Calculated properties

According to scalar-relativistic r²SCAN, a two-atom system of uncharged Sn and Ta in free space (lowest state found, classical two-body scattering using the repulsive portion of V(R), COM collision energy) (remark: not checked against measurements) has a diffusion cross section at 100 eV of 5.53 Å², a diffusion cross section at 300 eV of 3.57 Å², a diffusion cross section at 1000 eV of 2.05 Å² and a diffusion cross section at 3000 eV of 1.15 Å².
At the a collision-limit estimate on CCSD(T)//PBE0-D3(BJ) level, the gas-phase reaction TiF2Cl2 → TiF2Cl + Cl (remark: not checked against measurements) shows an upper-bound log10 k(p→∞) at 200 °C, with k in s⁻¹ of -24.6, an upper-bound log10 k(p→∞) at 300 °C, with k in s⁻¹ of -17.3 and an upper-bound log10 k(p→∞) at 400 °C, with k in s⁻¹ of -12.2.
According to r²SCAN on r²SCAN+rVV10 geometries, the adsorbed product of the step W(CO)5* → W(CO)4* + CO* (earlier: W(CO)6 dissociates at its bond to CO) on uncovered (110) face of molybdenum (0.89 nm⁻² coverage) (remark: the product may have lower forms) has a surface work function in the presence of the adsorbate of 5.03 eV.
At the r²SCAN ΔSCF on r²SCAN+rVV10 geometries level, a C atom (in C2H6In; bonded to 3 H and In; one of 2 alike) of the adsorbed product of the step O-H* + InMe3 → O-InMe2* + CH4 on hydroxylated α-Al2O3(0001), with 15.3 bridging OH per nm² (coverage 0.73 per nm²) (remark: its lab check passed, but had no case like this; the product may have lower forms) shows a C 1s core-electron binding energy (CEBE) from the adsorbate-free substrate's vacuum level on a scale anchored to one measured line of 288.18 eV.
According to transition-state theory on PBE0-D3(BJ), the gas-phase reaction GaCl2(OiPr) → GaHCl2 + Me2CO (remark: not checked against measurements) has a log10 k∞ (s⁻¹) at 200 °C of 0.1, a log10 k∞ (s⁻¹) at 300 °C of 2.3 and a log10 k∞ (s⁻¹) at 400 °C of 4.0.
At the r²SCAN level, a vacancy of O in HfZrO4 [Pc] (polar orthorhombic phase, Hf and Zr in alternate (001) planes, charge +2, on the O site with 2 Hf at 2.04 to 2.14 Å and 1 Zr at 2.17 Å) (remark: such values missed their lab check, which had only other elements; the frozen core may make Hf's shifts 10 to 20% too large) shows an initial-state chemical shift of the hafnium 4f binding energy for one atom 2.3 Å from the centre of the defect, referenced to the perfect lattice of 0.48 eV and an initial-state chemical shift of the hafnium 4f binding energy for one atom 2.4 Å from the centre of the defect, referenced to the perfect lattice of 0.18 eV.
At the ωB97M-V//ωB97X-D3(BJ) level, gaseous RhO(OH) (name: hydroxooxorhodium) shows a multiplicity of the electronic ground state of 3.
At the transition-state theory on r²SCAN+rVV10 level, tetrakis(tert-butoxo)hafnium adsorbed on a full inhibitor layer of pyridine (bound by pyridine → C5H4N* + ½ H2; 4.7 per nm²) on clean (110) facet of W (10 Pa gas pressure, 1.48 nm² cell) (remark: not checked against measurements; with estimated vibrations) shows a log₁₀ of the equilibrium fractional surface coverage of the undissociated molecule at 250 °C, reactions excluded of -8.8.
At the harmonic transition-state theory on optB88-vdW//rev-vdW-DF2 level, the formation of adsorbed EtCp and SiCl₃ from adsorbed cyclo[C(CH₂CH₃)(SiCl₃)CHCHCHCH] on nickel-terminated delta-Ni₂Si(100) (axis convention b < a < c) (remark: the same calculation in rev-vdW-DF2 missed its lab check on barriers; only an estimate, as no saddle converged) shows a log10 of the forward rate coefficient in s⁻¹ at 200 °C of -3.3, a log10 of the forward rate coefficient in s⁻¹ at 300 °C of -0.1, a log10 of the forward rate coefficient in s⁻¹ at 400 °C of 2.1, a common logarithm of the rate constant of the back reaction in s⁻¹ per site, at 300 °C and unit coverages of -11.7 and a log10 γ at 300 °C, γ = reaction probability per gas-surface collision of -2.4.
At the LDA level, w-Al₀.₆₇Sc₀.₃₃N:Gd with Gd at 8.33% of cation sites (0 GPa, Al₂₈Sc₁₆Gd₄N₄₈ quasirandom supercell, single configuration) (remark: the same calculation in r2SCAN+rVV10 missed its lab check) shows a k_t² of 24.5 %.
According to optB88-vdW//rev-vdW-DF2, the reaction Ru(cyclo[C(CHCH3)CHCHCHCH])(EtCp)* → Ru(EtCp)* + cyclo[C(CHCH3)CHCHCHCH]* on Ru(0001) (remark: the same calculation in rev-vdW-DF2 missed its lab check) has an activation barrier relative to the adsorbed reactant of 0.07 eV.
According to CCSD(T)//ωB97X-D3(BJ), neutral loss of OH on electron ionization of gaseous Ru(OH)₃ (products: Ru(OH)₂⁺ + OH + 2 e⁻) (remark: not checked against measurements; a ground state's spin is unsure) has a thermochemical threshold Eth(0 K) of 11.76 eV.
According to PBE0-D3(BJ)//ωB97X-D3(BJ), gaseous MoCpMe2 (name: (cyclopentadienyl)dimethylmolybdenum) (remark: not checked against measurements; a ground state's spin is unsure) has an IP_vert of 6.90 eV, an adiabatic ionization potential of 6.15 eV, an electron affinity (vertical) of 0.56 eV, an adiabatic electron affinity of 0.66 eV and a vertical detachment energy (VDE) of the anion of 0.71 eV.
According to r²SCAN+rVV10, the reaction Si-O + NH3 → Si-NH2 + H-O of one molecule with one Si-O bond in normal-density amorphous SiO₂ generated by bond switching (molecular precursor state at one 133° Si–O–Si bridge selected for a low transition state, bond to be broken 1.63 Å, 4 O on the attacked Si, 2 Si on the leaving O) (remark: the glass is a bond-switching model; other bonds change too) has a separation between the Si under attack and the departing O of 1.64 Å, an interatomic distance from the attacked Si center to the N of the reacting molecule of 5.15 Å, an internuclear distance r from the transferred H to the N of the attacking molecule of 1.02 Å and a r(leaving O···transferred H) of 4.31 Å.
At the HSE level, YCuSi [P6₃/mmc] (relaxed using the r2SCAN functional) shows a Sharvin conductance per unit area through the (0001) plane of 0.145 ×10¹⁵ S/m², a Sharvin conductance per unit area through the (10-10) plane of 0.262 ×10¹⁵ S/m², a Sharvin conductance per unit area through the (11-20) plane of 0.266 ×10¹⁵ S/m² and a Sharvin conductance per unit area through the (10-11) plane of 0.247 ×10¹⁵ S/m².
According to HSE06 ΔSCF on r²SCAN+rVV10 geometries, a surface Si atom (bonded to 3 Si, and to N of the adsorbate; 1.5 Å below the adsorbate-free surface's top heavy atom) beside reacted NF3 (split into N (on Si) and 3 × F (on Si)) on clean Si(100)-p(2×2) with buckled dimers (0.85 nm⁻² coverage) (remark: other products may be lower) has a Si 2p3/2 core-electron binding energy (CEBE) from the adsorbate-free substrate's vacuum level on a scale anchored to one measured line of 105.08 eV and a Si 2p3/2 binding energy shift relative to the substrate peak of 0.78 eV.
According to RPBE on rescaled PBEsol geometries, a suspended (110)-oriented film, 2.4 nm in thickness, of cobalt aluminide (CoAl) [Pm-3m] (12-atomic-layer film with current flowing along [001] at 300 K) (remark: not checked against measurements) has a ballistic conductance per unit width for a Fermi level shift of -0.2 eV of 17.3 G₀/nm, a ballistic conductance per unit width for a Fermi level shift of -0.1 eV of 16.4 G₀/nm, a ballistic conductance per unit width for a Fermi level shift of +0.1 eV of 17.8 G₀/nm and a ballistic conductance per unit width for a Fermi level shift of +0.2 eV of 22.1 G₀/nm.
At the TASK on r²SCAN geometries level, hexagonal ZnO (P63mc) with Se substituting for 6.25% of the O atoms (2.6×10²¹ cm⁻³) (neutral dopants arranged periodically, fixed undoped r2SCAN cell, without spin-orbit interaction) (remark: not checked against measurements) shows a number of free carriers per dopant atom in the host bands of 0.00.
At the LDA + Landauer transport level, Co substituting for Al at the (211) twin boundary in θ-CuAl2 (1.36 solute atoms per nm²) (remark: the same calculation in r2SCAN missed its lab check on pure metals' clean boundaries; may include another fault beside the boundary; what a magnetic solute adds depends strongly on the functional; the functionals differ on the solute's moment; may not be converged; its magnetic state is unsure) shows a segregation-induced change in GB specific resistance of 0.176 fΩ m², an area-normalized resistance of 1.03 fΩ m², a mean electron reflectivity of 50.6 % and a conductance per area from the Landauer formula of 0.4938 ×10¹⁵ S/m².
According to r²SCAN+rVV10, Mo(110) under a methylated silica monolayer that faces it with 4 methyl groups per Si8O12 cell (a proxy for a low-k dielectric) (remark: not checked against measurements; an idealized interface) has a Wad of 0.198 J/m2.
According to ωB97M-V/SMD//B3LYP-D4, the aqueous oxidation of the Si-Si bond of Si(OH)-Si across the dimer of a nine-atom cage cut from Si(100) and capped with H (a cluster model of silicon) by H2O2 (stepwise oxidative pathway, 1 M etchant, 3 added explicit waters) (remark: this method missed its lab check) has a gas-phase electronic energy term in the Gibbs free energy barrier ΔG‡ at 25 °C of 1.3 kJ/mol, a continuum solvation contribution to the Gibbs energy of activation at 25 °C of 36.6 kJ/mol, a ΔZPVE term in ΔG‡ (25 °C) of -2.7 kJ/mol, a thermal enthalpy component of the free energy barrier at 25 °C of -2.5 kJ/mol and an entropic barrier −TΔS‡ at 25 °C of 59.5 kJ/mol.
At the HSE06-D3(BJ)//r²SCAN+rVV10 level, the reaction O-H* + Mo(NtBu)2(NMe2)2 → O-Mo(NtBu)2(NMe2)* + HNMe2 (Mo(NtBu)2(NMe2)2 = bis(tert-butylimido)bis(dimethylamido)molybdenum) on a-Ta₂O₅ (4.7 OH/nm²) (A = 1.27 nm² per cell) (remark: not checked against measurements; one patch of a glass that a learned potential made; the slab has a lower form) shows a final-state energy with products adsorbed, relative to reactants at infinite separation of -2.51 eV, an overall reaction energy, separated reactants to separated products of -1.58 eV and a byproduct desorption energy, E_des of 0.93 eV.
According to RPA@PBEsol//r²SCAN+rVV10, SiMe3(OMe) adsorbed on TiN(111), with a full layer of NH in the places of the next N (undissociated, 1.08 molecules/nm²) (remark: not checked against measurements; an idealized termination) has an E_ads (negative for stable adsorption) of -0.41 eV.
At the GGA-PBEsol level, Sr₄Ti₃O₁₀ [Cmce] (remark: the same calculation in r2SCAN+rVV10 missed its lab check; a very soft mode makes the permittivity uncertain along one axis; functionals disagree over twofold along one direction; the soft mode is very sensitive to the pseudopotentials) shows a low-frequency dielectric constant (at 0 K) of 492.0.
At the PBE0-D3(BJ)/SMD//B3LYP-D4 with no outer waters level, the aqueous-phase ligand exchange [Ni(H₂O)₆]²⁺ + C₄H₄O₅²⁻ → [Ni(C₄H₄O₅)(H₂O)₅] + H₂O (ligand, in any protonation state: L-malate) (remark: the same calculation in ωB97M-V/SMD missed its lab check; the method's mean absolute error on like measurements is 8.8 log units) shows a base-10 logarithm of the binding constant K at 25 °C of 12.5.
According to RPBE, B2H6 adsorbed on bare cubic TaN(100), distorted (coverage 0.65 per nm², intact) (remark: the same calculation in r2SCAN+rVV10 missed its lab check; the thin slab distorts; the surface is metastable, as it has a lower form; at best metastable, as a reacted form is lower in r2SCAN+rVV10) has an E_ads (negative for stable adsorption) of -0.02 eV.
At the CCSD(T)//ωB97X-D3(BJ) level, electron attachment to an isolated GeH₂(OH)₂ molecule with dissociation into neutral GeH₂(OH) and the OH⁻ anion (remark: not checked against measurements) shows a thermochemical threshold Eth(0 K) of 2.75 eV.
According to HSE, interstitial Mg diffusion in gallium phosphide (GaP) (path: the lowest for long-range travel, charge +2) (remark: not checked against measurements) has a minimum eigenvalue of ΔPij = Pij(saddle) − ⟨Pij(ground state)⟩, averaged over orientations, P being the elastic dipole tensor (positive for expansion) of -2.6 eV, a middle eigenvalue of ΔP = P_saddle − ⟨P_ground state⟩, with ⟨ ⟩ the average over orientations (positive for lattice expansion) of 3.7 eV and a max. principal value of the migration dipole tensor, transition state minus orientational average of the ground state (> 0 for expansion) of 3.7 eV.
According to ωB97M-V/C-PCM//B3LYP-D4 with no outer waters and a literature proton hydration energy, the reaction [CeF₂(H₂O)₆]⁺ ⇌ [CeF₂(OH)(H₂O)₂] + 3 H₂O + H⁺ in aqueous solution (remark: the same calculation in ωB97M-V/SMD missed its lab check) has a −log Ka at 25 °C of 14.8.
At the RPBE//rev-vdW-DF2 level, the reaction SiO* → O* + Si* on Si-terminated NiSi2(111) (remark: not checked against measurements) shows a surface reaction energy ΔE, each adsorbate in its own cell of 0.88 eV.
According to HSE06 on r²SCAN geometries, an O atom (bonded to 1 In, 1 Ga and 1 Zn at 1.79 to 2.14 Å) in low-density a-InGaZnO₄ model with ρ = 5.24 g·cm⁻³ (defect-free quenched configuration #8) (remark: such values missed their lab check; a learned potential made the glass) has a ¹⁷O NMR quadrupolar coupling parameter C_Q of 4.25 MHz.
According to B3LYP-D4/C-PCM with 12 explicit outer waters, Sc(C₂H₆O₇P₂)(H₂O)₅⁺ (aq) (capped trigonal prismatic, singlet, ligand bound by 2 phosphoryl O, protonated at alcohol O and phosphoryl O ×2; ligand, in any protonation state: 1-hydroxyethane-1,1-diphosphonate) has an avg. d(Sc–O_phosphoryl) of 2.115 Å, an average Sc–O distance to the coordinated water molecules of 2.222 Å, a no. of H-bonds donated to outer H₂O of 9 and a number of H-bonds accepted from outer-shell waters of 7.